Relaxed structures from a DFT study of a free-standing (001) film of 6 cation layers cut from monoclinic (P21/c) ZrO2; 2×1 cell, bare, doped with 2 Lu for Zr and 1 O vacancy per 54 Å² cell

They can include metastable forms, forms that only their symmetry keeps from distorting, and reference structures, such as a clean host or a free molecule. Many lattices were held, and may come from another functional. Learned potentials proposed many of the starting structures, and made any amorphous part.

A film (2 Lu, 47 O and 22 Zr atoms), relaxed in r2SCAN+rVV10:
71
Lattice="10.2594 0 0 0 5.2336 0 0 0 29.4" pbc="T T F"
O 9.253 1.471 7.008
O 6.886 4.317 7.056
O 4.024 4.351 7.084
O 1.059 4.079 7.231
Zr 8.064 0.325 8.027
Zr 5.502 3.366 8.031
Zr 0.104 2.664 8.163
Zr 2.562 4.844 8.301
O 6.709 1.73 8.605
O 1.655 1.472 8.658
O 8.991 3.971 9.162
O 3.904 3.596 9.484
O 3.87 0.927 9.622
O 9.142 1.322 9.683
O 6.362 4.068 9.797
O 1.256 3.816 9.891
Zr 2.626 2.282 10.535
Zr 7.616 2.473 10.497
Zr 4.82 4.965 10.946
Zr 10.003 4.984 10.863
O 1.261 1.03 11.389
O 6.375 1.135 11.354
O 8.435 3.897 11.825
O 3.285 3.839 11.978
O 3.7 1.265 12.236
O 8.813 1.3 12.213
O 0.564 4.135 12.651
O 5.755 4.1 12.661
Zr 7.293 0.215 13.145
Zr 2.142 0.166 13.187
Zr 9.55 2.79 13.523
Zr 4.402 2.809 13.578
O 0.888 1.549 14.005
O 6.006 1.544 14.011
O 8.005 3.923 14.485
O 2.856 3.924 14.577
O 8.406 1.263 14.821
O 3.277 1.258 14.868
O 0.13 3.607 15.335
O 5.255 3.635 15.37
Zr 1.723 2.359 15.834
Zr 6.861 2.376 15.788
Zr 3.972 4.98 16.241
Zr 9.145 4.986 16.159
O 0.473 0.985 16.638
O 5.565 1.035 16.671
O 7.571 3.907 17.12
O 2.438 3.859 17.203
O 7.979 1.334 17.444
O 2.841 1.291 17.533
O 9.986 4.15 17.952
O 4.828 4.171 18.072
Zr 6.448 0.23 18.427
Zr 1.304 0.161 18.511
Zr 8.683 2.846 18.785
Zr 3.508 2.815 18.909
O 10.202 1.476 19.293
O 5.039 1.342 19.458
O 7.169 3.999 19.703
O 2.096 3.995 19.834
O 7.579 1.372 20.129
O 2.415 1.367 20.184
O 9.582 3.728 20.551
O 4.477 3.504 20.777
Lu 4.005 0.254 20.976
Lu 0.721 2.3 21.036
Zr 6.216 2.605 21.24
Zr 8.419 5.093 21.373
O 9.851 0.952 22.144
O 5.417 1.106 22.192
O 7.302 3.806 22.392

A film (2 Lu, 47 O and 22 Zr atoms), relaxed in r2SCAN+rVV10:
71
Lattice="10.2594 0 0 0 5.2336 0 0 0 29.4" pbc="T T F"
O 9.254 1.496 6.994
O 4.013 4.347 7.099
O 6.866 4.326 7.087
O 1.037 4.121 7.241
Zr 8.075 0.34 8.013
Zr 5.488 3.366 8.062
Zr 0.106 2.681 8.159
Zr 2.556 4.865 8.309
O 1.676 1.508 8.636
O 6.717 1.733 8.605
O 8.974 3.974 9.169
O 3.888 3.622 9.5
O 3.874 0.945 9.637
O 9.155 1.326 9.663
O 6.338 4.042 9.846
O 1.239 3.824 9.896
Zr 2.621 2.299 10.542
Zr 7.627 2.471 10.496
Zr 9.989 4.994 10.865
Zr 4.808 4.98 10.97
O 1.265 1.023 11.364
O 6.376 1.136 11.35
O 8.407 3.911 11.839
O 3.264 3.854 11.992
O 8.814 1.321 12.184
O 3.691 1.293 12.251
O 0.533 4.17 12.667
O 5.699 4.167 12.744
Zr 7.288 0.24 13.143
Zr 2.132 0.178 13.186
Zr 9.529 2.802 13.524
Zr 4.374 2.824 13.615
O 0.903 1.599 13.962
O 6.014 1.605 13.991
O 7.965 3.933 14.503
O 2.826 3.945 14.59
O 8.408 1.266 14.775
O 3.271 1.256 14.879
O 0.082 3.581 15.353
O 5.165 3.565 15.512
Zr 1.7 2.369 15.828
Zr 6.861 2.388 15.779
Zr 9.118 5.003 16.155
Zr 3.925 5.017 16.278
O 0.496 0.936 16.567
O 5.6 0.948 16.616
O 7.514 3.932 17.148
O 2.419 3.843 17.211
O 8.003 1.376 17.361
O 2.815 1.293 17.515
O 9.932 4.214 17.956
Zr 6.494 0.273 18.404
O 4.641 4.397 18.409
Zr 1.276 0.148 18.508
Zr 8.657 2.872 18.801
Zr 3.426 2.772 18.933
O 0.005 1.582 19.186
O 5.11 1.539 19.313
O 7.051 3.989 19.732
O 2.018 3.952 19.844
O 7.628 1.349 19.961
O 2.425 1.285 20.177
O 9.468 3.717 20.57
Lu 4.126 0.088 20.657
Lu 0.66 2.286 21.021
O 4.326 3.287 20.997
Zr 6.186 2.525 21.158
Zr 8.191 5.059 21.431
O 5.83 0.673 21.798
O 9.693 0.933 22.042
O 7.314 3.541 22.406

A film (2 Lu, 47 O and 22 Zr atoms), relaxed in r2SCAN+rVV10:
71
Lattice="10.2594 0 0 0 5.2336 0 0 0 29.5" pbc="T T F"
O 9.195 1.628 7.021
O 3.976 4.51 7.08
O 6.839 4.482 7.053
O 1.013 4.228 7.224
Zr 8.004 0.486 8.043
Zr 5.454 3.532 8.028
Zr 0.053 2.824 8.166
Zr 2.511 5.001 8.296
O 6.652 1.896 8.624
O 1.596 1.624 8.662
O 8.946 4.136 9.167
O 3.861 3.754 9.479
O 3.819 1.084 9.614
O 9.083 1.49 9.697
O 6.323 4.252 9.788
O 1.212 3.978 9.882
Zr 2.579 2.441 10.53
Zr 7.56 2.642 10.51
Zr 4.772 5.128 10.943
Zr 9.957 5.146 10.862
O 1.212 1.192 11.392
O 6.313 1.314 11.383
O 8.393 4.063 11.833
O 3.249 3.997 11.967
O 3.652 1.417 12.225
O 8.757 1.464 12.225
O 5.731 4.234 12.638
O 0.532 4.273 12.623
Zr 2.098 0.313 13.175
Zr 7.236 0.383 13.158
Zr 9.498 2.964 13.525
Zr 4.382 2.955 13.569
O 0.825 1.693 14.008
O 5.929 1.648 14.081
O 2.835 4.063 14.55
O 7.955 4.081 14.5
O 3.228 1.401 14.839
O 8.339 1.432 14.826
O 0.115 3.838 15.29
O 5.239 3.806 15.338
Zr 1.676 2.532 15.773
Zr 6.822 2.522 15.86
Zr 3.985 5.147 16.221
Zr 9.018 5.135 16.16
O 0.303 1.269 16.655
O 5.496 1.237 16.79
O 2.409 4.026 17.131
O 7.467 4.102 17.119
O 2.764 1.452 17.45
O 7.949 1.454 17.465
O 9.943 4.257 17.901
O 4.847 4.253 18.007
Zr 1.243 0.228 18.192
Zr 6.473 0.251 18.417
Lu 3.507 2.973 18.846
Lu 8.895 2.812 19.043
O 4.803 1.271 19.603
O 0.417 1.521 19.642
O 7.055 3.926 19.833
O 2.305 4.68 19.817
O 7.553 1.276 20.069
O 9.609 4.119 20.737
O 4.306 3.384 20.983
Zr 3.957 0.098 21.142
Zr 6.129 2.449 21.107
Zr 0.624 0.381 21.315
Zr 7.881 4.985 21.606
O 5.794 0.62 21.992
O 2.422 0.667 22.192
O 9.353 0.856 22.41
O 7.152 3.373 22.479

A film (2 Lu, 47 O and 22 Zr atoms), relaxed in r2SCAN+rVV10:
71
Lattice="10.2594 0 0 0 5.2336 0 0 0 29.4" pbc="T T F"
O 9.249 1.532 6.985
O 6.893 4.381 7.02
O 4.03 4.425 7.055
O 1.07 4.127 7.195
Zr 8.057 0.39 8.005
Zr 5.506 3.437 7.996
Zr 0.103 2.726 8.135
Zr 2.562 4.904 8.273
O 1.641 1.522 8.642
O 6.701 1.797 8.585
O 8.998 4.04 9.13
O 3.908 3.65 9.452
O 3.862 0.982 9.599
O 9.132 1.392 9.663
O 6.37 4.147 9.757
O 1.262 3.879 9.856
Zr 2.624 2.34 10.51
Zr 7.607 2.539 10.476
Zr 10.007 5.047 10.83
Zr 4.821 5.021 10.917
O 6.368 1.2 11.341
O 1.255 1.098 11.376
O 8.447 3.956 11.793
O 3.295 3.891 11.946
O 3.696 1.311 12.214
O 8.81 1.354 12.193
O 5.78 4.124 12.603
O 0.584 4.169 12.593
Zr 7.293 0.265 13.118
Zr 2.141 0.213 13.163
Zr 9.565 2.846 13.49
Zr 4.415 2.861 13.544
O 5.979 1.55 14.017
O 0.878 1.575 14.007
O 2.883 3.975 14.538
O 8.024 3.971 14.452
O 8.393 1.316 14.795
O 3.276 1.318 14.85
O 0.181 3.715 15.258
O 5.297 3.715 15.298
Zr 1.729 2.417 15.809
Zr 6.85 2.403 15.78
Zr 9.118 5.014 16.115
Zr 4.023 5.049 16.201
O 0.372 1.144 16.653
O 5.548 1.136 16.724
O 2.476 3.927 17.139
O 7.584 3.907 17.086
O 7.97 1.259 17.42
O 2.811 1.352 17.523
O 10.054 4.134 17.851
O 4.942 4.192 17.954
Zr 1.32 0.1 18.291
Zr 6.505 0.15 18.396
Lu 8.795 2.732 18.736
Lu 3.589 2.94 18.919
O 5.058 1.329 19.539
O 0.135 1.354 19.478
O 7.343 3.983 19.746
O 2.434 4.566 19.818
O 7.636 1.322 20.225
O 9.862 3.704 20.683
O 4.743 3.755 20.764
O 2.614 1.875 20.902
Zr 4.019 0.374 20.953
Zr 0.666 2.119 21.189
Zr 6.3 2.612 21.233
Zr 8.487 4.989 21.333
O 5.314 1.186 22.222
O 9.862 0.919 22.287
O 7.406 3.778 22.415

A film (2 Lu, 47 O and 22 Zr atoms), relaxed in r2SCAN+rVV10:
71
Lattice="10.2594 0 0 0 5.2336 0 0 0 29.3" pbc="T T F"
O 6.501 4.541 7.005
O 8.778 1.656 7.102
O 3.602 4.567 7.056
O 0.667 4.172 7.235
Zr 5.101 3.598 7.962
Zr 7.569 0.524 8.129
Zr 9.894 2.851 8.226
Zr 2.131 5.005 8.297
O 6.227 1.969 8.685
O 1.118 1.578 8.784
O 8.606 4.227 9.201
O 3.516 3.743 9.448
O 3.425 1.084 9.556
O 5.996 4.399 9.671
O 8.644 1.575 9.779
O 0.878 4.034 9.91
Zr 2.209 2.448 10.504
Zr 7.106 2.728 10.578
Zr 4.426 5.157 10.891
Zr 9.609 5.224 10.895
O 5.946 1.316 11.442
O 0.795 1.34 11.55
O 2.938 4.018 11.936
O 8.124 4.069 11.852
O 3.313 1.403 12.125
O 8.392 1.442 12.27
O 5.541 4.041 12.373
O 0.254 4.254 12.637
Zr 1.785 0.329 13.178
Zr 6.911 0.305 13.175
Zr 4.07 2.945 13.462
Zr 9.223 2.937 13.546
O 5.427 1.354 14.197
O 0.305 1.365 14.33
O 2.65 4.185 14.476
O 7.831 4.195 14.535
O 2.888 1.547 14.667
O 8.028 1.533 14.74
O 5.107 3.841 14.995
O 10.151 3.781 15.344
Zr 4.109 0.225 15.744
Zr 9.379 0.349 15.735
Lu 6.539 2.562 15.833
Lu 1.657 2.77 16.052
O 5.722 0.834 16.804
O 0.529 1.119 17.055
O 3.14 4.119 17.075
O 3.143 1.485 17.305
O 8.263 1.07 17.439
O 5.881 3.56 17.645
O 0.692 3.599 17.96
Zr 1.938 0.081 18.381
Zr 6.733 0.008 18.486
Zr 4.139 2.862 18.592
Zr 9.631 2.275 18.724
O 8.197 3.717 19.144
O 5.415 1.359 19.387
O 0.391 0.649 19.709
O 3.054 4.193 19.677
O 2.851 1.545 19.86
O 7.986 1.032 20.094
O 5.538 4.028 20.184
O 0.126 3.106 20.628
Zr 6.716 2.483 20.913
Zr 4.233 0.336 20.953
Zr 9.13 4.697 21.002
Zr 1.273 1.55 21.403
O 5.547 1.407 22.014
O 7.825 3.663 22.01
O 2.767 0.551 22.25
O 10.126 0.568 22.295

A film (2 Lu, 47 O and 22 Zr atoms), relaxed in r2SCAN+rVV10:
71
Lattice="10.2594 0 0 0 5.2336 0 0 0 29.3" pbc="T T F"
O 8.879 1.272 6.988
O 0.702 3.929 7.085
O 3.664 3.823 7.169
O 6.476 4.073 7.325
Zr 7.743 0.111 8.106
Zr 10.042 2.474 8.051
Zr 2.194 4.691 8.124
Zr 5.1 3.085 8.373
O 1.452 1.374 8.49
O 6.51 1.526 8.843
O 8.751 3.784 9.177
O 3.9 1.345 9.289
O 9.036 1.162 9.628
O 1 3.707 9.678
O 3.548 3.961 9.695
O 6.131 3.896 10.047
Zr 2.363 2.258 10.315
Zr 7.654 2.406 10.578
Zr 4.838 0.156 10.735
Zr 9.909 4.913 10.901
O 1.25 0.881 11.233
O 6.41 1.111 11.501
O 8.36 3.874 11.888
O 3.578 1.715 11.958
O 8.92 1.292 12.196
O 0.719 3.899 12.432
O 4.27 4.42 12.383
Lu 2.243 0.164 13.121
Lu 7.386 0.237 13.306
Zr 4.421 2.778 13.631
Zr 9.672 2.767 13.56
O 6.093 1.754 14.014
O 0.915 1.498 14.099
O 8.201 3.905 14.543
O 2.943 3.879 14.614
O 3.4 1.293 14.748
O 8.468 1.304 14.904
O 5.513 3.967 15.068
O 0.323 3.757 15.274
Zr 1.817 2.411 15.788
Zr 6.963 2.513 15.805
Zr 9.258 5.02 16.189
Zr 4.119 5.066 16.151
O 5.659 1.173 16.684
O 0.436 1.2 16.804
O 7.711 3.997 17.096
O 2.567 3.961 17.165
O 2.967 1.368 17.347
O 8.05 1.372 17.522
O 5.059 4.132 17.825
O 10.169 4.067 17.964
Zr 1.455 0.241 18.412
Zr 6.53 0.243 18.441
Zr 8.954 2.717 18.838
Zr 3.655 2.953 18.802
O 5.005 1.392 19.428
O 10.153 1.084 19.608
O 7.436 3.896 19.614
O 2.367 1.643 19.848
O 2.429 4.304 19.753
O 7.538 1.246 20.164
O 4.695 3.803 20.59
O 9.86 3.476 20.721
Zr 3.732 0.399 21.025
Zr 6.203 2.58 21.146
Zr 0.78 1.843 21.337
Zr 8.515 4.912 21.268
O 5.209 1.204 22.098
O 2.272 0.873 22.258
O 9.648 0.904 22.312
O 7.307 3.779 22.287

A film (2 Lu, 47 O and 22 Zr atoms), relaxed in r2SCAN+rVV10:
71
Lattice="10.2594 0 0 0 5.2336 0 0 0 29.3" pbc="T T F"
O 6.49 4.483 7.018
O 8.783 1.622 7.066
O 3.604 4.527 7.064
O 0.655 4.164 7.223
Zr 5.091 3.547 7.985
Zr 7.585 0.485 8.092
Zr 9.904 2.815 8.197
Zr 2.13 4.977 8.293
O 1.149 1.568 8.733
O 6.231 1.907 8.671
O 8.59 4.168 9.186
O 3.502 3.713 9.454
O 3.422 1.05 9.583
O 8.657 1.518 9.737
O 5.979 4.323 9.71
O 0.862 3.991 9.89
Zr 2.198 2.417 10.506
Zr 7.126 2.655 10.558
Zr 4.413 5.114 10.913
Zr 9.58 5.157 10.881
O 0.78 1.274 11.497
O 5.924 1.299 11.459
O 2.913 3.968 11.934
O 8.075 4.023 11.852
O 3.274 1.364 12.169
O 8.389 1.394 12.221
O 5.485 4.051 12.447
O 0.222 4.206 12.61
Zr 1.707 0.308 13.172
Zr 6.911 0.285 13.185
Zr 4.039 2.924 13.465
Zr 9.193 2.874 13.545
O 5.358 1.31 14.215
O 0.289 1.34 14.279
O 2.597 4.166 14.484
O 7.82 4.151 14.547
O 7.949 1.518 14.678
O 2.813 1.568 14.738
O 5.046 3.804 15.044
O 10.22 3.67 15.31
Zr 4.103 0.232 15.729
Lu 9.313 0.308 15.753
Lu 6.535 2.561 15.838
Zr 1.599 2.792 16.041
O 5.677 0.86 16.828
O 3.037 4.107 17.029
O 0.54 1.235 17.063
O 3.12 1.506 17.304
O 8.193 1.214 17.477
O 5.843 3.607 17.657
O 0.65 3.671 17.883
Zr 1.898 0.129 18.369
Zr 6.713 0.069 18.497
Zr 4.129 2.89 18.578
Zr 9.58 2.315 18.699
O 8.189 3.803 19.124
O 5.386 1.408 19.408
O 3.05 4.244 19.634
O 0.352 0.694 19.69
O 2.816 1.59 19.856
O 7.957 1.095 20.115
O 5.519 4.077 20.208
O 0.113 3.165 20.598
Zr 6.674 2.527 20.943
Zr 4.196 0.376 20.953
Zr 9.103 4.741 20.994
Zr 1.238 1.601 21.387
O 5.494 1.454 22.033
O 7.816 3.697 22.016
O 2.718 0.575 22.236
O 10.091 0.626 22.282

A film (2 Lu, 47 O and 22 Zr atoms), relaxed in r2SCAN+rVV10:
71
Lattice="10.2594 0 0 0 5.2336 0 0 0 29.4" pbc="T T F"
O 6.006 4.822 7.019
O 8.375 1.84 7.215
O 3.235 0.055 7.369
O 0.418 4.154 7.383
Zr 4.567 3.93 7.999
Zr 7.028 0.806 8.177
Zr 9.45 3.022 8.382
Zr 1.677 5.173 8.556
O 5.754 2.331 8.728
O 8.116 4.462 9.124
O 0.388 1.54 9.288
O 2.859 3.618 9.319
O 5.478 4.787 9.659
O 8.073 1.791 9.924
O 0.366 4.108 10.027
O 2.772 1.059 10.177
Zr 6.687 3.215 10.561
Zr 9.285 0.347 10.847
Zr 1.657 2.694 10.841
Zr 4.231 0.229 11.212
O 5.513 1.798 11.596
O 8.128 4.148 11.712
O 0.671 1.071 12.009
O 3.066 3.83 11.995
O 5.636 4.22 12.26
O 8.428 1.371 12.517
O 0.583 3.638 12.532
O 3.378 1.066 12.997
Zr 4.63 2.739 13.365
Zr 1.812 4.977 13.464
Lu 7.209 5.121 13.503
Zr 9.752 2.349 13.64
O 5.69 1.284 14.47
O 1.124 1.434 14.595
O 3.212 3.721 14.62
O 8.457 3.7 14.566
O 5.883 3.782 14.805
O 8.497 1.085 15.141
O 0.713 4.065 15.113
Zr 6.994 2.428 15.898
Lu 4.686 5.055 16.012
Zr 1.835 2.677 16.174
Zr 9.459 4.883 16.272
O 6.246 0.876 16.983
O 3.318 1.388 17.126
O 8.47 3.285 17.08
O 0.662 1.201 17.158
O 3.158 3.987 17.197
O 5.745 3.611 17.491
O 0.665 3.712 17.733
O 8.608 0.626 17.935
Zr 2.021 0.07 18.379
Zr 9.606 2.286 18.699
Zr 4.214 2.787 18.687
Zr 6.879 5.047 18.683
O 5.469 1.234 19.438
O 8.079 3.445 19.552
O 0.421 0.553 19.746
O 3.056 4.111 19.717
O 2.893 1.469 19.781
O 5.531 3.857 20.224
O 7.895 0.77 20.403
O 0.209 3.069 20.553
Zr 4.256 0.235 20.968
Zr 6.768 2.356 21.091
Zr 9.149 4.55 21.197
Zr 1.257 1.464 21.376
O 5.496 1.281 22.106
O 2.76 0.479 22.205
O 7.913 3.456 22.249
O 10.15 0.54 22.381
